Computed values

Within r²SCAN+rVV10, the reaction Hf(NMe2)4 → C8H23HfN4* + H* (by C-H scission; Hf(NMe2)4 = tetrakis(dimethylamido)hafnium) at a full inhibitor layer of hexafluoroacetylacetone (enol) (bound by Hhfac → C5HO2F6* + ½ H2; 2.5 per nm²), less one molecule per cell, on bare ruthenium(0001) (1.57 nm² periodic slab model) is found to have a reacting C-H distance at the transition state of 1.56 Å, a reacting H-Ru distance at the transition state of 2.55 Å and a reacting C-Ru distance at the transition state of 3.62 Å.